Computed values

## Ru4SbTe7 (Pm)
vdW-DF-cx results
net magnetization: 0.00 μB/atom

## Mn5Pt2Ga (I4/mmm)
r²SCAN results
net magnetization: 0.00 μB/atom